According to HISS, O_i in amorphous InGaZnO₄ generated with a cooling rate of 3 K/ps (at a site where it rests at charge 0 as a peroxide ion, with O bonded to Ga at 1.93 Å, Ga at 1.94 Å, and O bonded to In at 2.25 Å, Zn at 2.38 Å) (remark: a learned potential made the glass; not checked against measurements, and a related check on crystals missed; a single hole may be bound too weakly; one site in one model) has a (0/−1) defect level below the bottom of the conduction band of 0.89 eV, a (−1/−2) defect level below the bottom of the conduction band of 1.60 eV, a (0/−1) defect level above the top of the valence band of 2.61 eV and a (−1/−2) defect level above the top of the valence band of 1.89 eV. According to DFT (r2SCAN), nitrogen substituting for oxygen in amorphous indium zinc oxide with In:Zn = 2:1 (at an O site originally bonded to Zn at 1.94 Å, Zn at 2.03 Å, In at 2.19 Å, In at 2.20 Å) (remark: a learned potential made the glass; not checked against measurements, and a related check on crystals missed; a single hole may be bound too weakly; one site in one model; in a larger cell the conduction band may take its electrons) has a (0/−1) defect level below the bottom of the conduction band of 0.20 eV and a (0/−1) defect level above the top of the valence band of 0.64 eV. According to DD-PBE0, a peroxide center from intrinsic hole trapping (q = +2) in amorphous indium-gallium-zinc oxide with a metal atom ratio of 2:1:3 (on atoms within a few Å of an O site at the top of the valence band, originally bonded to Zn at 1.88 Å, Zn at 1.91 Å, Zn at 1.93 Å, Zn at 1.99 Å) (remark: a learned potential made the glass; not checked against measurements, and a related check on crystals missed; one site in one model) has a (+2/0) defect level below the bottom of the conduction band of 1.67 eV and a (+2/0) defect level above the top of the valence band of 1.22 eV. At the HSE06 (relaxed in HSE06) level, an interstitial O2 molecule in amorphous Ga-Zn oxide (Ga:Zn = 1:5) (at a site beside a void where it rests at charge 0 as a triplet O2 molecule, with O bonded to Zn at 2.29 Å, and O bonded to Zn at 2.44 Å) (remark: a learned potential made the glass; not checked against measurements, and a related check on crystals missed; one site in one model; includes a lasting rearrangement of the glass) shows a (−1/−2) defect level below the bottom of the conduction band of 0.69 eV. At the HISS level, the nitrogen-on-oxygen substitutional defect in amorphous indium-gallium-zinc oxide (In:Ga:Zn molar ratio of 3:1:2) (at an O site originally bonded to Zn at 1.93 Å, Zn at 1.94 Å, In at 2.05 Å) (remark: a learned potential made the glass; not checked against measurements, and a related check on crystals missed; one site in one model) shows a (+1/−1) defect level below the bottom of the conduction band of 0.94 eV and a (+1/−1) defect level above the top of the valence band of 2.15 eV. At the DD-PBE0 level, a-In-Ga-O (In:Ga = 2:1) containing an O_i defect (at a site where it rests at charge 0 as a peroxide ion, with O bonded to In at 2.26 Å, In at 2.35 Å, and O bonded to Ga at 1.93 Å, In at 2.21 Å, In at 2.40 Å) (remark: a learned potential made the glass; not checked against measurements, and a related check on crystals missed; a single hole may be bound too weakly; one site in one model; includes a lasting rearrangement of the glass) shows a (−1/−2) defect level below the bottom of the conduction band of 1.68 eV and a (−1/−2) defect level above the top of the valence band of 1.66 eV. At the hybrid DFT (HSE06) level, nitrogen substituting for oxygen in amorphous indium zinc oxide with In:Zn = 5:1 (at an O site originally bonded to Zn at 1.90 Å, In at 2.09 Å, In at 2.22 Å) (remark: a learned potential made the glass; not checked against measurements, and a related check on crystals missed; the RPA puts such levels lower in energy; one site in one model) shows a (+1/−1) defect level below the bottom of the conduction band of -0.27 eV. At the DD-PBE0 level, interstitial O in amorphous In-Zn oxide (In:Zn = 1:5) (at a site where it rests at charge 0 as a peroxide ion, with O bonded to In at 2.19 Å, Zn at 2.32 Å, and O bonded to Zn at 1.99 Å, Zn at 2.02 Å, In at 2.34 Å) (remark: a learned potential made the glass; not checked against measurements, and a related check on crystals missed; a single hole may be bound too weakly; one site in one model; includes a lasting rearrangement of the glass) shows a (0/−1) defect level below the bottom of the conduction band of 1.33 eV and a (0/−1) defect level above the top of the valence band of 1.43 eV. At the HSE06 (relaxed in HSE06) level, an interstitial O2 molecule in amorphous In-Ga-Zn oxide (In:Ga:Zn = 2:1:1) (at a site beside a void where it rests at charge 0 as a triplet O2 molecule, with O bonded to no metal, and O bonded to Zn at 2.49 Å) (remark: a learned potential made the glass; not checked against measurements, and a related check on crystals missed; one site in one model) shows a (0/−1) defect level below the bottom of the conduction band of 0.44 eV. At the dielectric-dependent range-separated hybrid r2SCAN level, substitutional Cr on the B site (Cr_B) in freestanding monolayer h-BN (remark: the conduction band edge is a weakly bound state; such values missed their lab check) shows a (+1/0) defect level below the bottom of the conduction band of 6.89 eV and a (0/−1) defect level below the bottom of the conduction band of 1.64 eV. According to DFT (r2SCAN), fluorine substituting for oxygen in amorphous indium gallium oxide with In:Ga = 3:1 (at an O site originally bonded to Ga at 1.91 Å, In at 2.20 Å, In at 2.21 Å, In at 2.33 Å) (remark: a learned potential made the glass; not checked against measurements; one site in one model; in a larger cell the conduction band may take its electrons) has a (+1/−1) defect level below the bottom of the conduction band of -1.02 eV. At the hybrid DFT (HSE06) level, the nitrogen-on-oxygen substitutional defect in amorphous indium-gallium-zinc oxide (In:Ga:Zn molar ratio of 1:2:1) (at an O site originally bonded to Ga at 1.88 Å, Ga at 1.93 Å, Ga at 1.98 Å) (remark: a learned potential made the glass; not checked against measurements, and a related check on crystals missed; a single hole may be bound too weakly; one site in one model) shows a (+1/0) defect level below the bottom of the conduction band of 0.65 eV and a (+1/0) defect level above the top of the valence band of 2.03 eV. According to hybrid DFT (HSE06), interstitial O in amorphous Ga2O3 (at a site where it rests at charge 0 as a peroxide ion, with O bonded to Ga at 1.95 Å, Ga at 2.01 Å, and O bonded to Ga at 2.02 Å, Ga at 2.13 Å) (remark: a learned potential made the glass; not checked against measurements, and a related check on crystals missed; a single hole may be bound too weakly; one site in one model) has a (0/−1) defect level below the bottom of the conduction band of 0.96 eV, a (−1/−2) defect level below the bottom of the conduction band of 2.00 eV, a (0/−1) defect level above the top of the valence band of 2.48 eV and a (−1/−2) defect level above the top of the valence band of 1.44 eV. At the DFT (r2SCAN) level, nitrogen substituting for oxygen in amorphous indium gallium oxide with In:Ga = 1:2 (at an O site originally bonded to Ga at 1.84 Å, Ga at 1.88 Å, In at 2.17 Å) (remark: a learned potential made the glass; not checked against measurements, and a related check on crystals missed; a single hole may be bound too weakly; one site in one model; includes a lasting rearrangement of the glass) shows a (+1/0) defect level below the bottom of the conduction band of 0.84 eV and a (+1/0) defect level above the top of the valence band of 0.87 eV. According to DD-PBE0, a-In-Ga-O (In:Ga = 1:5) containing an H_i defect (mean over sites) (remark: a learned potential made the glass; not checked against measurements) has a (+1/-1) CTL below the CBM (hydridic H only at charge -1) of -0.02 eV. At the HSE06 (relaxed in HSE06) level, interstitial O in amorphous In-Ga-Zn oxide (In:Ga:Zn = 1:3:6) (at a site where it rests at charge 0 as a peroxide ion, with O bonded to Ga at 1.92 Å, Zn at 2.13 Å, Zn at 2.19 Å, and O bonded to Zn at 2.08 Å, Ga at 2.08 Å) (remark: a learned potential made the glass; not checked against measurements, and a related check on crystals missed; one site in one model; a lower form of another sort isn't counted) shows a (0/−1) defect level below the bottom of the conduction band of 0.85 eV and a (0/−1) defect level above the top of the valence band of 1.77 eV. At the DD-PBE0 level, interstitial O in amorphous In-Ga-Zn oxide (In:Ga:Zn = 2:3:1) (at a site where it rests at charge 0 as a peroxide ion, with O bonded to In at 2.10 Å, In at 2.13 Å, and O bonded to Ga at 1.91 Å, In at 2.33 Å) (remark: a learned potential made the glass; not checked against measurements, and a related check on crystals missed; one site in one model) shows a (0/−2) defect level below the bottom of the conduction band of 1.43 eV and a (0/−2) defect level above the top of the valence band of 2.32 eV. According to hybrid DFT (HSE06), interstitial H in amorphous Ga-Zn oxide (Ga:Zn = 5:1) (174-atom sample no. 4) (remark: a learned potential made the glass; not checked against measurements; the RPA puts such levels lower in energy) has a position of the (+1/-1) defect level below the bottom of the conduction band (energetically most favourable site for each charge, hydride centres only at -1) of -0.36 eV and a trap depth below EC of the (+1/-1) level, with the energetically preferred site taken for each charge of -0.32 eV. At the hybrid DFT (HSE06) level, O at an interstitial site in amorphous In-Ga-Zn oxide (In:Ga:Zn = 3:1:1 at. ratio) (at a site where it rests at charge 0 as a peroxide ion, with O bonded to Zn at 1.96 Å, In at 2.22 Å, In at 2.26 Å, and O bonded to Ga at 2.03 Å, Zn at 2.05 Å, In at 2.59 Å) (remark: a learned potential made the glass; not checked against measurements, and a related check on crystals missed; the RPA puts such levels lower in energy; one site in one model) shows a (0/−2) defect level below the bottom of the conduction band of 0.85 eV. According to hybrid DFT (HSE06), nitrogen substituting for oxygen in amorphous indium zinc oxide with In:Zn = 1:3 (at an O site originally bonded to Zn at 1.96 Å, Zn at 1.96 Å, Zn at 2.00 Å, Zn at 2.05 Å) (remark: a learned potential made the glass; not checked against measurements, and a related check on crystals missed; the RPA puts such levels lower in energy; one site in one model) has a (+1/−1) defect level below the bottom of the conduction band of 0.96 eV. At the hybrid DFT (HSE06) level, H at an interstitial site in amorphous In-Ga-Zn oxide (In:Ga:Zn = 1:1:4 at. ratio) (156-atom sample no. 3) (remark: a learned potential made the glass; not checked against measurements; the RPA puts such levels lower in energy) shows a position of the (+1/-1) defect level below the bottom of the conduction band (energetically most favourable site for each charge, hydride centres only at -1) of -0.80 eV and a trap depth below EC of the (+1/-1) level, with the energetically preferred site taken for each charge of -0.69 eV. According to DFT (r2SCAN), a peroxide center from intrinsic hole trapping (q = +2) in amorphous indium-gallium-zinc oxide with a metal atom ratio of 4:2:3 (on atoms within a few Å of an O site at the top of the valence band, originally bonded to Zn at 1.90 Å, In at 2.04 Å, In at 2.17 Å) (remark: a learned potential made the glass; not checked against measurements, and a related check on crystals missed; one site in one model) has a (+2/0) defect level below the bottom of the conduction band of 0.96 eV and a (+2/0) defect level above the top of the valence band of 0.07 eV. According to hybrid DFT (HSE06), the fluorine-on-oxygen substitutional defect in amorphous indium-gallium-zinc oxide (In:Ga:Zn molar ratio of 1:4:1) (at an O site originally bonded to Ga at 1.81 Å, Ga at 1.91 Å, In at 2.12 Å) (remark: a learned potential made the glass; not checked against measurements; one site in one model) has a (+1/−1) defect level below the bottom of the conduction band of -0.82 eV. According to DD-PBE0, the nitrogen-on-oxygen substitutional defect in amorphous indium-gallium-zinc oxide (In:Ga:Zn molar ratio of 3:2:1) (mean over sites) (remark: a learned potential made the glass; not checked against measurements, and a related check on crystals missed; a single hole may be bound too weakly) has a (+1/0) defect level below the bottom of the conduction band of 1.20 eV, a (0/−1) defect level below the bottom of the conduction band of 1.23 eV, a (+1/0) defect level above the top of the valence band of 2.07 eV and a (0/−1) defect level above the top of the valence band of 2.05 eV. According to HISS, self-trapped holes (peroxide, charge state +2) in amorphous In-Zn-O (In:Zn = 1:2) (on atoms within a few Å of an O site at the top of the valence band, originally bonded to Zn at 1.87 Å, Zn at 1.90 Å, Zn at 1.92 Å) (remark: a learned potential made the glass; not checked against measurements, and a related check on crystals missed; one site in one model) has a (+2/0) defect level below the bottom of the conduction band of 1.65 eV and a (+2/0) defect level above the top of the valence band of 1.30 eV. At the hybrid DFT (HSE06) level, self-trapped holes (peroxide, charge state +2) in amorphous Ga-Zn-O (Ga:Zn = 1:1) (on atoms within a few Å of an O site at the top of the valence band, originally bonded to Zn at 1.91 Å, Zn at 1.99 Å, Zn at 2.02 Å, Zn at 2.05 Å) (remark: a learned potential made the glass; not checked against measurements, and a related check on crystals missed; one site in one model) shows a (+2/0) defect level below the bottom of the conduction band of 2.44 eV and a (+2/0) defect level above the top of the valence band of 0.65 eV. According to DFT (r2SCAN), O vacancy in amorphous In–Zn–O with a cation ratio In:Zn of 1:1 (162-atom sample no. 2) (remark: a learned potential made the glass; not checked against measurements; the RPA puts such levels lower in energy) has a trap depth below EC of the (+2/0) level, with the energetically preferred site taken for each charge of -0.43 eV. According to DFT (r2SCAN), the nitrogen-on-oxygen substitutional defect in amorphous indium-gallium-zinc oxide (In:Ga:Zn molar ratio of 10:1:1) (at an O site originally bonded to Ga at 1.83 Å, Zn at 1.94 Å, In at 2.13 Å) (remark: a learned potential made the glass; not checked against measurements, and a related check on crystals missed; a single hole may be bound too weakly; one site in one model; may include the glass's own relaxation) has a (+1/0) defect level below the bottom of the conduction band of 0.35 eV, a (0/−1) defect level below the bottom of the conduction band of -0.46 eV, a (+1/0) defect level above the top of the valence band of 0.81 eV and a (0/−1) defect level above the top of the valence band of 1.62 eV.